Calculated properties

Task: estimate the HSE06 hybrid DFT result for a substitutional Mo impurity at the Be site (Mo_Be) in wurtzite BeO (space group P6_3mc) (remark: not converged with the cell's size; less sure for a partly filled d or f shell; the host's gap may be too narrow).
Answer: transition level above valence band (-3/-4) 8.74 eV and transition level below conduction band (-3/-4) 0.82 eV